First-principles data

crystal; space group; system; theory; remark; luminescence peak if a centre of charge +1 captures a hole radiatively [eV]
Zn4SeS3; P-43m; interstitial Ti, an ordered alloy; r²SCAN with HSE06 band edges; "a lower state may be missing; such peaks were too low in GaN"; 1.42